{"compound": "AlGaSe₃", "space_group": "Cm, No. 8", "method": "GGA-PBEsol", "density [g/cm³]": 5.008, "mean distance to the nearest neighbour [Å]": 2.446, "lattice constant a [Å]": 16.18, "lattice constant b [Å]": 3.800, "lattice constant c [Å]": 7.375, "β of the conventional cell [°]": 102.7}
{"compound": "SiGe₂N₄", "space_group": "P2₁/m, No. 11", "method": "GGA-PBE", "density [g/cm³]": 4.537, "mean distance to the nearest neighbour [Å]": 1.789, "lattice constant a [Å]": 7.944, "lattice constant b [Å]": 3.047, "lattice constant c [Å]": 7.976, "β of the conventional cell [°]": 119.6}
{"compound": "Al₂Ga₃PSb₃As", "space_group": "Cm, No. 8", "method": "GGA-PBE", "density [g/cm³]": 4.573, "mean distance to the nearest neighbour [Å]": 2.516, "lattice constant a [Å]": 21.93, "lattice constant b [Å]": 4.229, "lattice constant c [Å]": 5.976, "β of the conventional cell [°]": 105.8}
{"compound": "ordered Sn₀.₂₅Si₀.₇₅", "space_group": "P1, No. 1", "method": "GGA-PBEsol", "density [g/cm³]": 4.079, "mean distance to the nearest neighbour [Å]": 2.423, "lattice constant a [Å]": 5.896, "lattice constant b [Å]": 5.972, "lattice constant c [Å]": 5.982, "mean distance from Si to its 4 nearest neighbours [Å]": 2.454}
{"compound": "Sr3MgSe4", "space_group": "Pm-3m", "method": "GGA-PBEsol", "density [g/cm³]": 4.484, "mean distance to the nearest neighbour [Å]": 3.033, "lattice constant a [Å]": 6.067, "mean distance from Mg to its 6 nearest neighbours [Å]": 3.033, "mean distance from Sr to its 6 nearest neighbours [Å]": 3.033}
{"compound": "In2Ga2S2TeSe", "space_group": "P31m", "method": "PBE+D3(BJ)", "density [g/cm³]": 4.967, "mean distance to the nearest neighbour [Å]": 2.542, "lattice constant a [Å]": 6.712, "lattice constant c [Å]": 16.45, "mean distance from Se to its 3 nearest neighbours [Å]": 2.614, "mean distance from Te to its 3 nearest neighbours [Å]": 2.788}
{"compound": "AuMo₂", "space_group": "P-3m1, No. 164", "method": "GGA-PBE", "density [g/cm³]": 13.02, "mean distance to the nearest neighbour [Å]": 2.741, "lattice constant a [Å]": 4.549, "lattice constant c [Å]": 5.534, "mean distance from Mo to its 8 nearest neighbours [Å]": 2.774, "mean distance from Au to its 8 nearest neighbours [Å]": 2.799}
{"compound": "Zn2SnO4", "space_group": "Pbam", "method": "GGA-PBEsol", "density [g/cm³]": 6.438, "mean distance to the nearest neighbour [Å]": 1.951, "lattice constant a [Å]": 5.177, "lattice constant b [Å]": 9.566, "lattice constant c [Å]": 3.265, "mean distance from Zn to its 6 nearest neighbours [Å]": 2.304, "observed": "Zn2SnO4 (spinel, Fd-3m): density = 6.393 g/cm³ (X-ray density)"}
{"compound": "Hg8Se3STe4", "space_group": "P3m1", "method": "LDA", "density [g/cm³]": 8.128, "mean distance to the nearest neighbour [Å]": 2.644, "lattice constant a [Å]": 8.817, "lattice constant c [Å]": 7.234, "mean distance from Se to its 4 nearest neighbours [Å]": 2.671, "mean distance from S to its 4 nearest neighbours [Å]": 2.574}
{"compound": "SnTiHf₂Y₄O₁₄", "space_group": "C2/m, No. 12", "method": "r²SCAN", "density [g/cm³]": 6.610, "mean distance to the nearest neighbour [Å]": 2.075, "lattice constant a [Å]": 12.65, "lattice constant b [Å]": 7.322, "lattice constant c [Å]": 7.314, "β of the conventional cell [°]": 125.1}
{"compound": "Ti2Ni2SiGe", "space_group": "P-4m2", "method": "GGA-PBEsol", "density [g/cm³]": 6.084, "mean distance to the nearest neighbour [Å]": 2.398, "mean distance from Si to its 4 nearest neighbours [Å]": 2.385, "mean distance from Ge to its 4 nearest neighbours [Å]": 2.425}
{"compound": "Sn₂SiGeS₈", "space_group": "C2, No. 5", "method": "GGA-PBE", "density [g/cm³]": 3.058, "mean distance to the nearest neighbour [Å]": 2.233, "lattice constant a [Å]": 8.724, "lattice constant b [Å]": 8.608, "lattice constant c [Å]": 8.600, "β of the conventional cell [°]": 90.17}
{"compound": "MoAl₂W₃N₆", "space_group": "Cm, No. 8", "method": "GGA-PBE", "density [g/cm³]": 11.02, "mean distance to the nearest neighbour [Å]": 2.075, "lattice constant a [Å]": 11.88, "lattice constant b [Å]": 2.864, "lattice constant c [Å]": 7.509, "β of the conventional cell [°]": 112.1}
{"compound": "Pb2GeSi9C12", "space_group": "P3m1", "method": "GGA-PBEsol", "density [g/cm³]": 5.291, "mean distance to the nearest neighbour [Å]": 1.930, "lattice constant a [Å]": 6.395, "lattice constant c [Å]": 7.833, "mean distance from Pb to its 4 nearest neighbours [Å]": 2.159, "mean distance from Ge to its 4 nearest neighbours [Å]": 1.986}
{"compound": "Zn₈SeS₃Te₄", "space_group": "I-4m2, No. 119", "method": "GGA-PBEsol", "density [g/cm³]": 5.270, "mean distance to the nearest neighbour [Å]": 2.430, "lattice constant a [Å]": 8.151, "lattice constant c [Å]": 11.46, "mean distance from Se to its 4 nearest neighbours [Å]": 2.465, "mean distance from S to its 4 nearest neighbours [Å]": 2.380}
{"compound": "AlInSTe", "space_group": "C2, No. 5", "method": "GGA-PBE", "density [g/cm³]": 4.175, "mean distance to the nearest neighbour [Å]": 2.587, "lattice constant a [Å]": 10.78, "lattice constant b [Å]": 8.579, "lattice constant c [Å]": 6.447, "β of the conventional cell [°]": 126.4}
{"compound": "RuNiSi₄", "space_group": "P4/mmm, No. 123", "method": "GGA-PBE", "density [g/cm³]": 5.276, "mean distance to the nearest neighbour [Å]": 2.376, "mean distance from Ni to its 8 nearest neighbours [Å]": 2.362, "mean distance from Ru to its 8 nearest neighbours [Å]": 2.450}
{"compound": "BaSrHfZrO6", "space_group": "Pmmm", "method": "GGA-PBEsol", "density [g/cm³]": 6.878, "mean distance to the nearest neighbour [Å]": 2.243, "lattice constant a [Å]": 4.145, "lattice constant b [Å]": 5.865, "lattice constant c [Å]": 5.866, "mean distance from Hf to its 6 nearest neighbours [Å]": 2.072}
{"compound": "ordered Hf₀.₇₅Ti₀.₂₅O₂", "space_group": "Immm, No. 71", "method": "GGA-PBEsol", "density [g/cm³]": 8.250, "mean distance to the nearest neighbour [Å]": 2.010, "lattice constant a [Å]": 6.297, "lattice constant b [Å]": 6.742, "lattice constant c [Å]": 6.745, "mean distance from Hf to its 6 nearest neighbours [Å]": 2.077}
{"compound": "LaLiK₂Cl₆", "space_group": "Fm-3m, No. 225", "method": "GGA-PBE", "density [g/cm³]": 2.407, "mean distance to the nearest neighbour [Å]": 2.822, "mean distance from K to its 12 nearest neighbours [Å]": 3.764}
{"compound": "B1 ScN", "method": "GGA-PBEsol", "density [g/cm³]": 4.377, "mean distance to the nearest neighbour [Å]": 2.236, "mean distance from Sc to its 6 nearest neighbours [Å]": 2.236, "observed": "density = 4.21 g/cm³ (cubic, theoretical (fully dense) density)"}
{"compound": "InAl₂YN₄", "space_group": "Cmmm, No. 65", "method": "GGA-PBE", "density [g/cm³]": 5.620, "mean distance to the nearest neighbour [Å]": 2.240, "lattice constant a [Å]": 6.376, "lattice constant b [Å]": 8.991, "lattice constant c [Å]": 3.234, "mean distance from Al to its 6 nearest neighbours [Å]": 2.263}
{"compound": "Ga₆AsP₄N", "space_group": "P1, No. 1", "method": "GGA-PBE", "density [g/cm³]": 4.482, "mean distance to the nearest neighbour [Å]": 2.220, "lattice constant a [Å]": 6.582, "lattice constant b [Å]": 6.582, "lattice constant c [Å]": 6.594, "mean distance from N to its 4 nearest neighbours [Å]": 2.057}
{"compound": "HfSiO₄", "space_group": "Pmmm, No. 47", "method": "GGA-PBE", "density [g/cm³]": 7.054, "mean distance to the nearest neighbour [Å]": 1.905, "lattice constant a [Å]": 2.976, "lattice constant b [Å]": 6.471, "lattice constant c [Å]": 6.614, "mean distance from Hf to its 6 nearest neighbours [Å]": 2.032, "observed": "HfSiO4 (zircon type (hafnon), I41/amd): density = 6.95 g/cm³ (synthetic)"}